* amorphous phase of HfSiO₄, reaction Hf-O + CH3OH → Hf-OCH3 + H-O of one molecule with one Hf-O bond, for one 1.87 Å Hf–O bond selected for low product energy, attacked Hf coordinated by 6 O, leaving O by 2 Hf, Hf–O–Hf angle 149°: r2SCAN+rVV10 (remark: not checked against measurements; a learned potential made the glass; other bonds change too; the search is unsure in glasses with a metal) E(pre-reaction complex) − E(empty glass) − E(free molecule) -0.50 eV
* amorphous phase of Nb₂O₅, reaction Nb-O + H2S → Nb-SH + H-O of one molecule with one Nb-O bond, site selected as typical, Nb–O distance 2.01 Å, first shell of 5 O for the attacked Nb and 2 Nb for the leaving O, Nb–O–Nb = 141°: PBE0-D3(BJ) on r2SCAN+rVV10 geometries (remark: not checked against measurements; a learned potential made the glass; other bonds change too; the search is unsure in glasses with a metal) E(pre-reaction complex) − E(empty glass) − E(free molecule) -0.08 eV
* densified glassy SiO₂, reaction Si-O + H2 → Si-H + H-O of one molecule with one Si-O bond, attack on the Si of an SiO4 unit at one 1.65 Å bond chosen for a low saddle point, leaving O shared by 2 Si with a bridging angle of 123°: rev-vdW-DF2 on r2SCAN+rVV10 geometries (remark: not checked against measurements; the glass is a bond-switching model) E(pre-reaction complex) − E(empty glass) − E(free molecule) 0.09 eV